Q: What does HSE06 with spin-orbit coupling give for KAg$_{2}$As [Pmmn, no. 59]?
A: The HSE06 band gap reduction due to spin-orbit coupling is 0.00 eV.